Computed values

formula & space group & theory & mean spins with what they induce (Cr) [μB] & mean spins with what they induce (V) [μB] \\
\hline
Sc2CrVO6 & R3 & r2SCAN+U & 3 & 2 \\